Calculated properties

According to rev-vdW-DF2, the reaction CO* → C* + O* on Si-terminated MnP-type RhSi(011) (axes b < a < c) (remark: not checked against measurements) has a ΔE of reaction with adsorbates at infinite separation of 1.58 eV. According to optB88-vdW//rev-vdW-DF2, the reaction CH2C* → CHC* + H* on Si-terminated IrSi(011) (axes b < a < c) (remark: not checked against measurements) has a ΔE of reaction with adsorbates at infinite separation of 0.52 eV. According to HSE06-D3(BJ)//r2SCAN+rVV10, the reaction WF6 → WF5* + F* on a-Al2O3 (7.2 OH/nm²) (cell footprint 1.11 nm²) (remark: not checked against measurements; one patch of a glass that a learned potential made; other bonds change too; the slab has a lower form) has a ΔE_rxn (separated reactants → adsorbed products) of -1.66 eV. At the rev-vdW-DF2//r2SCAN+rVV10 level, the reaction [C2F3O2]* + Ru(tmm)(CO)3 → [C2F3O2]Ru(tmm)(CO)2* + CO (Ru(tmm)(CO)3 = tricarbonyl(trimethylenemethane)ruthenium) at a full inhibitor layer of CF3COOH (bound by CF3COOH → C2O2F3* + ½ H2; 6.3 per nm²) on clean Ru(0001) surface (cell footprint 1.57 nm²) (remark: not checked against measurements) shows a ΔE_rxn (separated reactants → adsorbed products) of 2.47 eV and an E(separated products) − E(separated reactants) of 2.59 eV. At the r2SCAN+rVV10 level, the reaction Si-CH3 + HF → Si-F + CH4 of one molecule with one Si-CH3 bond in organosilicate glass (SiCOH) with one methyl group to each Si (modelled as Si22C22O33H66) (lowest found in a search over such bonds) (remark: this method missed its lab check on reaction energies; the glass is a bond-switching model) shows a reaction energy (relative to the gas-phase molecule and pristine glass, by-product in the gas phase, negative if exothermic) of -1.73 eV. At the rev-vdW-DF2//r2SCAN+rVV10 level, the reaction C-H* + RuO4 → C-(RuO4·H)* at a full inhibitor layer of octylphosphonic acid (bound by OctPO3H2 + OH* → PC8H18O3* + H2O; 0.7 per nm²) on methyl-functionalized amorphous SiO2 (model of SiOCH) with 2.8 Si-CH3/nm² and 1.4 OH/nm² (cell footprint 1.45 nm²) (remark: not checked against measurements; one patch of a glass that a learned potential made; the slab may have a lower form) shows a ΔE_rxn (separated reactants → adsorbed products) of -0.72 eV. At the RPBE//rev-vdW-DF2 level, the reaction cyclo[C(CH2CH3)CH2CH2CH2CH2]* → cyclo[C(CH2CH3)CH2CH2CH2CH]* + H* on Al/Ni-terminated NiAl(110) (remark: not checked against measurements) shows a ΔE of reaction with adsorbates at infinite separation of -0.49 eV. At the optB88-vdW//rev-vdW-DF2 level, the reaction TiCpCl3* + H* → TiCpCl2* + HCl* on Al-terminated γ-TiAl(110) (remark: this method puts whole depositions too far uphill) shows a ΔE of reaction with adsorbates at infinite separation of 0.94 eV. At the rev-vdW-DF2//r2SCAN+rVV10 level, the etch step (*Si)2(*SiH)SiF + HF(g) + H2O(g) → (*Si)2SiF2 + *SiH2 + H2O(g) (HF breaking the Si-Si dimer bond, with H2O as the proton's relay; doped with As; As in place of a subsurface Si, two bonds from the site) on (2×1) Si(100) with one hydrogen atom chemisorbed on each atom of the surface dimers (computational cell spanning 1.18 nm² in the surface plane) (remark: not checked against measurements; a state is metallic, and so sensitive to the k-mesh; for very heavy doping, and the dopant's effect is uncertain by about 0.1 eV) shows a net energy change from isolated reactants to isolated products of -1.29 eV, an energy of the adsorbed products relative to the separated reactants of -1.49 eV and a desorption energy E_des of the volatile product of 0.20 eV. At the RPBE//rev-vdW-DF2 level, the surface reaction SiCl4_ads → SiCl3_ads + Cl_ads on CoSi2(110), Co/Si termination (remark: not checked against measurements) shows a ΔE of reaction with adsorbates at infinite separation of -0.53 eV. According to RPBE//rev-vdW-DF2, the reaction MoBr2* → MoBr* + Br* on Mo(321) (remark: this method puts whole depositions too far uphill) has a ΔE of reaction with adsorbates at infinite separation of -0.42 eV. At the RPBE//rev-vdW-DF2 level, the reaction TiCl4* + SiI3* → TiCl3* + SiClI3* on the Si-terminated C54-TiSi2(111) surface (remark: this method puts whole depositions too far uphill) shows a ΔE of reaction with adsorbates at infinite separation of 0.31 eV. At the rev-vdW-DF2//r2SCAN+rVV10 level, the reaction O-H* + MoOF4 → O-MoOF3* + HF on a-HfO2 (6.7 OH/nm²) (cell footprint 1.19 nm²) (remark: not checked against measurements; one patch of a glass that a learned potential made) shows a ΔE_rxn (separated reactants → adsorbed products) of -1.18 eV, an E(separated products) − E(separated reactants) of -0.53 eV, a reaction energy from the separated reactants to the separated products, with the surface annealed of -1.17 eV and a desorption energy E_des of the gas-phase product of 0.66 eV. According to optB88-vdW//rev-vdW-DF2, MoO2(NH3)Cl* → MoO2(NH3)* + Cl* on the Mo/N-terminated β-Mo2N(001) surface (remark: this method puts whole depositions too far uphill) has a ΔE of reaction with adsorbates at infinite separation of -0.25 eV. According to RPBE//rev-vdW-DF2, the SiCl* + H* → HCl* + Si* step on the Si-terminated (112) facet of tetragonal MoSi2 (remark: not checked against measurements; the surface itself rearranges) has a ΔE of reaction with adsorbates at infinite separation of 1.12 eV. At the optB88-vdW//r2SCAN+rVV10 level, the reaction aniline → NHPh* + H* (by N-H scission) on clean Co(0001) surface (cell footprint 0.84 nm²) (remark: not checked against measurements) shows an energy change from isolated reactants to adsorbed products, surface annealed of -1.65 eV.